NbTeSeI<sub>2</sub> [C2/m, no. 12], two-dimensional crystal, 2-layer slab by r²SCAN+D3(BJ) → IP 5.02 eV
NiBaSi [P4/nmm, no. 129] by r²SCAN-L (remark: doubtful: it includes the strain energy of another functional's geometry) → formation energy -0.50 eV/atom